Simulation summary

β-Li2TiO3 (C2/c), (001) surface, ending in half a plane of Li over 3 O, from the bulk band edges by r²SCAN => ionisation energy 4.3 eV
Ag2SiTe3 (Cc), (11-1) surface, ending in Ag over Ag and Te, from the bulk band edges by r2SCAN+rVV10 => ionisation energy 5.2 eV
Ba2InIrO6 (C2/m), (001) surface, ending in half a plane of In over BaO, from the bulk band edges by r²SCAN => ionisation energy 4.2 eV
(001)-oriented orthorhombic BaMgSi surface (Pnma, orthorhombic), Ba termination above Si, from the bulk band edges by HSE06 => ionisation energy 2.0 eV